Computed values

r2SCAN gives orthorhombic titanium silicide Ti5Si (Cmmm) a volumetric mass density of 4.592 g/cm3, a mean nearest-neighbour distance of 2.733 Å, a lattice parameter a of 3.907 Å, a cell parameter along the b axis of 12.97 Å, a cell length c of 3.817 Å and a ⟨d⟩ from the Si site to its 12 NNs of 2.814 Å.